Simulation summary

amorphous oxide of In and Ga in the atomic ratio 1:1, In atom (with a share of the trapped electrons; neighbours O at 2.12, 2.16, 2.19, 2.34 and 2.38 Å; nearest metal In at 2.77 Å; 2.69 Å from the defect) at interstitial H (charge -1; as a hydroxyl; nearest metals Ga at 2.5 Å, In at 2.5 Å, In at 2.7 Å, In at 2.7 Å and In at 2.8 Å); r²SCAN (remark: a learned potential made the glass; it may ionize in a larger cell; metals trap two of the electrons, and in HSE06 such forms are almost never as stable as charge +1; includes a lasting rearrangement of the glass); increase in s-electron count within the atomic sphere relative to the same atom without the defect: 0.12
isolated Cu adatom at an Sb-alloyed B-type step edge on Cu(111) (Sb in alternate edge sites); RPBE (remark: the same calculation in r2SCAN+rVV10 missed its lab check on barriers; the adatom is metastable, as it's lower once it enters or rearranges the surface; it may sink or react before it hops; the added element's arrangement is assumed); step-descent barrier by hopping, from the upper step edge: 0.783 eV; E_ES (hopping), descent saddle relative to terrace saddle: 0.699 eV
adsorbed TiBr on the aluminum-terminated (110) surface of Al3Ti already bearing 5.7 Al(CH3) per square nanometer, surface cell area 1.4 nm²; rev-vdW-DF2 (remark: this method missed its lab check on clean surfaces; the layer rearranges into a lower form than its reference; the search may have missed a lower arrangement of the layer); energy of formation from Ti(s), HBr(g) and H2(g): -2.30 eV
gaseous VCl3(NHtBu), name: (tert-butylamido)trichlorovanadium; binary-encounter-Bethe (BEB) theory on Hartree-Fock orbitals with an ωB97M-V threshold (remark: not checked against measurements; its ionization threshold is unsure); peak total electron-impact ionisation cross-section: 23.4 Å²; position of the maximum in the electron ionisation cross-section: 77 eV
amorphous HfO2 on amorphous In3GaZn2O8, O vacancy (charge +2; 0.4 Å into the amorphous HfO2 from the interface; nearest its centre are Zn at 2.0 Å, O at 2.3 Å and In at 2.3 Å) in a stack; PBEsol on HSE06 geometries (remark: atoms' shifts narrowly missed their lab check; one small model of the interface; includes a wider rearrangement of the stack; atoms move off their sites); initial-state shift in the 2p binding energy of one zinc atom caused by the defect centered 2.0 Å away: 0.48 eV; initial-state shift in the 1s binding energy of one oxygen atom caused by the defect centered 2.3 Å away: 0.57 eV; initial-state shift in the 3d binding energy of one indium atom caused by the defect centered 2.3 Å away: 0.41 eV; initial-state shift in the 1s binding energy of one oxygen atom caused by the defect centered 2.5 Å away: 0.32 eV; initial-state shift in the 4f binding energy of one hafnium atom caused by the defect centered 2.6 Å away: 0.08 eV; initial-state shift in the 1s binding energy of one oxygen atom caused by the defect centered 2.6 Å away: 0.19 eV
CH3CH2OH(ads) → CH3CH2O(ads) + H(ads) on Mo(110) at a PhEt precoverage of 1.7 nm⁻², 1.75 nm² cell, PhEt: ethylbenzene; harmonic transition-state theory on r2SCAN+rVV10//rev-vdW-DF2 (remark: the same calculation in rev-vdW-DF2 missed its lab check on clean surfaces' barriers; the search may have missed a lower arrangement of the layer; any barrier to entering the layer is left out); log10 of the unblocked reaction probability per gas-surface encounter at 300 °C (no blocking by the layer): 0.0
beta-Ga2O3 [C2/m], S on O's site next to a vacancy of Ga, charge -3, on the Ga site with 4 O at 1.84 to 1.87 Å, the Ga site with 4 O at 1.84 to 1.87 Å, the Ga site with 4 O at 1.84 to 1.87 Å and the O site with 3 Ga at 1.84 to 1.94 Å, atom: S with 2 Ga at 2.23 Å and 1 O at 2.88 Å, part of the defect; HSE06 ΔSCF on r2SCAN geometries (remark: such values missed their lab check, which had only other elements); S 2p core-level shift with respect to S_O in the 0 charge state: -2.02 eV
otherwise clean Si(001)-2×1 with rebonded SB steps, reaction GeH3* → GeH2* + H* (decomposition of an adsorbed fragment; the group's H moves to a surface Si atom that is two bonds from its site, and its Ge atom bonds to a surface Si atom that is bonded to its site) at two neighbouring rebonded atoms at a step's foot (Si-GeH3 and Si-H), 4.73 nm² cell; r2SCAN+rVV10 (remark: not checked against measurements; a bare dimer is flat rather than buckled in some state; a structure isn't fully relaxed; its electronic state is in doubt; the steps were kept buckled, though a level form with spins is lower in some methods); ΔE_r to the product at the lowest-energy site found: -1.03 eV
β-Si3N4(10-10) surface, modified from bare by replacing 2 N with 3 O (3.0 nm⁻²), recoil ejection of SiO from the surface, kick along the outward surface normal applied to SiO as a unit, bridging ligands included, 2 Si-N, 1 Si-O and 1 O-Si surface bonds, Si 0.88 Å beneath the topmost atom, 1.32 nm² supercell, T = 0 K; r²SCAN; mean Bader charge on the bonded N neighbors before the kick: -2.27 e; mean Bader charge on the bonded O neighbors before the kick: -1.58 e; mean Bader charge on the bonded Si neighbors before the kick: 3.16 e
amorphous oxide of In and Ga in the atomic ratio 1:2, Ga atom (bonded to 4 O at 1.80 to 1.94 Å) (the higher in coupling of 2 such), pristine structure from quench run 3; r2SCAN with semicore states (remark: such values missed their lab check; a learned potential made the glass); ⁷¹Ga quadrupolar coupling constant C_Q: 24.6 MHz
α-Al2O3, Rh_i, charge 0, spin 1/2, about C1 symmetry, nucleus: O with 4 Al at 1.89 to 2.01 Å and 1 Rh at 2.41 Å, 2.41 Å from the atom with the most spin; PBEsol on HSE06 geometries; ¹⁷O hyperfine coupling (A_xx + A_yy + A_zz)/3: -43.4 MHz; anisotropic part b of the ¹⁷O hyperfine interaction (A∥ = a_iso + 2b): -8.15 MHz; spin density integrated over the atom's Voronoi cell: 0.054 electrons
amorphous In2O3 (a-In2O3), O atom (bonded to 3 In; 3.70 Å from the defect) at interstitial H (charge +1; as a hydroxyl; nearest metals In at 2.6 Å, In at 2.6 Å, In at 2.6 Å, In at 2.7 Å and In at 2.8 Å); r²SCAN (remark: not checked against measurements; a learned potential made the glass; without the cell's charged background, about 0.2 eV higher per unit of positive charge; with the core hole its sign may differ); initial-state O 1s binding energy relative to the average for oxygen in the defect-free film: -0.48 eV; O 1s binding energy shift in the initial-state approximation, relative to the same atom without the defect: -0.07 eV
amorphous oxide of Ga and Zn in the atomic ratio 1:2, O atom (bonded to 1 Ga and 3 Zn at 1.87 to 2.21 Å), pristine structure from quench run 3; LAK on r2SCAN geometries (remark: such values missed their lab check; a learned potential made the glass); ¹⁷O QCC (C_Q): 5.31 MHz
H2 on pristine rutile-type TiO2(110), coverage 0.87 × 10¹⁴ cm⁻², molecular state; r2SCAN+rVV10 (remark: depends on the slab's thickness); adsorption energy (negative if bound): -0.20 eV
amorphous mixed oxide of indium, gallium and zinc in the atomic proportions 2:1:1, O atom (bonded to 1 In and 2 Ga; 2.00 Å from the defect) at interstitial H (charge +1; as a hydroxyl; nearest metals Ga at 2.4 Å, Ga at 2.6 Å, Ga at 2.8 Å, In at 3.1 Å and Zn at 3.1 Å); HSE06 on r2SCAN geometries (remark: such values missed their lab check; a learned potential made the glass); ¹⁷O QCC (C_Q): -4.10 MHz
zinc-blende GaAs [F-43m], Be on Ga's site next to Se on As's site, charge 0, C3v symmetry, local vibrational mode: the 2nd highest of 2; r²SCAN; mode frequency (harmonic): 371 1/cm; vibrational wavenumber in the harmonic approximation using a cell with 64 sites and a single k point: 368 1/cm
freestanding 1LG, one impact of a neutral 15 eV Ar atom, incident along the normal, aimed at a point 0.1 Å from the highest C atom, on a line that passes 0.10 Å from C at the top and 1.36 Å from C at the top, slab at 0 K, depths below the host's highest atom, negative above it; r2SCAN molecular dynamics (remark: one trajectory, not a mean); kinetic energy (KE) of the substrate atoms at a simulation time of 140.4 fs: 7.55 eV
amorphous Ga-Zn oxide (Ga:Zn = 5:1), Ga atom (bonded to 4 O; 3.52 Å from the defect) at an O vacancy (charge 0; the missing O was bonded to 3 Ga; nearest metals Ga at 1.6 Å, Ga at 1.7 Å, Ga at 2.1 Å, Zn at 2.8 Å and Ga at 3.0 Å); r²SCAN (remark: not checked against measurements; a learned potential made the glass; with the core hole its sign may differ); initial-state Ga 1s binding energy relative to the average for gallium in the defect-free film: -0.30 eV; Ga 1s binding energy shift in the initial-state approximation, relative to the same atom without the defect: -0.12 eV
rhombohedral LaAlO3 [R-3c], Ru on La's site; r²SCAN (remark: the spin is unsure); N_unpaired (q = +1): 0.0; N_unpaired (q = 0): 1; N_unpaired (q = -1): 0.0; N_unpaired (q = -2): 3; N_unpaired (q = -3): 0.0; local magnetic moment on the Ru atom in charge state 0, within its PAW sphere: 0.85 μ_B
Mg substituting for Al at the Σ5 (310)[001] symmetric tilt grain boundary in θ-CuAl2, segregant areal density 2.2 nm^-2; LAK + Landauer transport (remark: the same calculation in r2SCAN missed its lab check on pure metals' clean boundaries; may include another fault beside the boundary; may not be converged); impurity-induced excess boundary resistance (resistance × area): 0.093 fΩ m²; area-normalized resistance: 0.617 fΩ m²; average electron reflection coefficient: 35.9 %; area-normalized Landauer conductance: 0.5822 ×10¹⁵ S/m²
H3PO4-aided aqueous reaction of water with the SiO2 model cluster SiF3-OSiH3 that breaks the Si–O bond, 3 extra explicit H2O, [etchant] = 1 M, associative pathway; ωB97M-V/C-PCM//B3LYP-D4 (remark: this method missed its lab check); Gibbs free energy of the product complex relative to the separated reactants at 25 °C: 31.3 kJ/mol
hydroxylated m-HfO2(-111) surface (OH coverage: 2.3 nm⁻² terminal, 2.3 nm⁻² bridging), band of the symmetric Mo-O stretch of O bonded to Hf and Mo (one mode per cell) at the reacting site before the step O-MoO2Cl* + H2O → O-MoO2(OH)* + HCl (earlier: MoO2Cl2 binds at O-H and loses Cl as HCl), cell area 1.3 nm²; rev-vdW-DF2 (remark: such values missed their lab check in r2SCAN+rVV10); harmonic normal-mode frequency: 851 1/cm
amorphous mixed oxide of indium, gallium and zinc in the atomic proportions 1:1:4, Zn atom (neighbours O at 1.87, 1.88 and 1.96 Å; nearest metal Zn at 2.86 Å; 2.35 Å from the defect) at an O vacancy (charge +2; the missing O was bonded to 1 Ga and 2 Zn; nearest metals Zn at 2.1 Å, Zn at 2.3 Å, Ga at 2.9 Å, Zn at 3.1 Å and Zn at 3.2 Å); HSE06 on r2SCAN geometries (remark: such values missed their lab check; a learned potential made the glass); C_Q (e²qQ/h) of ⁶⁷Zn: 50.7 MHz; EFG asymmetry parameter η: 0.41
amorphous oxide of Ga and Zn in the atomic ratio 1:1, O atom (bonded to 2 Ga and 1 Zn at 1.84 to 1.98 Å), pristine structure from quench run 3; r2SCAN with semicore states (remark: such values missed their lab check; a learned potential made the glass); ¹⁷O QCC (C_Q): 4.38 MHz
amorphous oxide of Ga and Zn in the atomic ratio 1:5, Zn atom (bonded to 4 O; 2.31 Å from the defect) at interstitial H (charge -1; as a hydroxyl; nearest metals Zn at 2.2 Å, Zn at 2.3 Å, Zn at 2.3 Å, Zn at 2.4 Å and Zn at 2.5 Å); HSE06 on r2SCAN geometries (remark: such values missed their lab check; a learned potential made the glass; it may ionize in a larger cell; metals trap two of the electrons, and in HSE06 such forms are almost never as stable as charge +1); C_Q (e²qQ/h) of ⁶⁷Zn: -21.3 MHz
w-AlN, V_N–Y_Al, charge +2, spin 1/2, about Cs symmetry, nucleus: N with 4 Al at 1.82 to 1.91 Å, 1.82 Å from the atom with the most spin, mean of 2 alike; PBEsol on HSE06 geometries; isotropic ¹⁴N hfcc: 4.65 MHz; ¹⁴N anisotropic hyperfine constant b (A∥ = a + 2b): 1.52 MHz; spin density integrated over the atom's Voronoi cell: 0.030 electrons
C on Si's site near the interface of SiO2 on 4H-SiC(11-20), 2.1 Å into the amorphous SiO2 from interface 2, at a site bonded to 4 O; HSE (remark: one site in one model; includes a wider rearrangement of the stack; its rebonding leaves an atom further out short of a bond; involves a charge that breaks a bond of the interface's own; not converged with the cell's size; its depth differs with its charge; this method missed its lab check); (-1/-2) charge transition level above the VBM of 4H-SiC: 2.28 eV; -1/-2 charge-transition level with respect to the 4H-SiC CBM, positive below it: 0.85 eV; (-1/-2) charge transition level above the a-SiO2 VBM: 4.43 eV; (-1/-2) charge transition level below the CBM of amorphous SiO2: 3.04 eV
amorphous mixed oxide of indium, gallium and zinc in the atomic proportions 3:2:1, In atom (with a share of the trapped electrons; neighbours O at 2.10, 2.16, 2.25 and 2.35 Å; nearest metal In at 2.94 Å; 1.9 Å from the defect) at an O vacancy with one H 2.4 Å away (charge -1; as H on metal; the missing O was bonded to 1 In, 1 Ga and 2 Zn; the metals nearest to the vacant site are In at 1.7 Å, In at 1.9 Å, Ga at 2.5 Å, In at 2.5 Å and In at 3.4 Å); r²SCAN (remark: not checked against measurements; a learned potential made the glass; it may ionize in a larger cell; metals trap two of the electrons, and in HSE06 such forms are almost never as stable as charge +1; without the cell's charged background, about 0.2 eV higher per unit of positive charge; with the core hole its sign may differ); initial-state In 1s binding energy relative to the average for indium in the defect-free film: -0.01 eV; In 1s binding energy shift in the initial-state approximation, relative to the same atom without the defect: 0.10 eV
substitution step from [TeO(OH)2(H2O)] + H4SiO4 to [Te(H3SiO4)(OH)3] + H2O in water, ligand, in any protonation state: silicate; DLPNO-CCSD(T)/CBS//B3LYP-D4 plus ωB97M-V/SMD solvation with no outer waters (remark: not checked against measurements, and ωB97M-V/SMD's mean absolute error on binding constants is 9.3 log units); base-10 logarithm of the equilibrium constant at 25 °C: -0.8
hydroxyl-covered m-ZrO2(-111) bearing 4.5 bridging OH/nm², ordered monolayer of the aminosilane C8H21NSi (O-H* + R-SiMe2(NMe2) → O-SiMe2R* + HNMe2, R = butyl), 2.25 molecules/nm², 1 per cell; rev-vdW-DF2 (remark: this kind of calculation missed its lab check; includes a rearrangement of the surface); monolayer thickness (top atom of the uncoated surface to top atom of the molecules, excluding H): 4.0 Å
aqueous-phase scission of the zinc–sulfur bond in Zn(OH)(H2O)2-SH (a molecular model for ZnS) by H3PO4, 3 additional explicit waters, etchant concentration 1 mol/L, via initial coordination of the entering group to the metal; PBE0-D3(BJ)/SMD//B3LYP-D4 (remark: this method missed its lab check; the metal has fewer neighbors than in many solids, so may react far more easily than its film; the metal may hold too few waters; ωB97M-V's barriers on metals are below measured ones); overall free-energy barrier ΔG‡ (25 °C, largest climb from the reactants or any earlier minimum): 60.4 kJ/mol; log10 of the Eyring rate constant per bond (s⁻¹) at 25 °C and 1 M etchant: 2.2
AlN, layered hexagonal, buckling suppressed by constraint, cation-site dopants B (4.17%) and La (4.17%), cell and ions relaxed to zero stress, single Al44B2La2N48 SQS cell; DFT-LDA (remark: not checked against measurements); a lattice parameter: 3.307 Å; c lattice parameter: 4.200 Å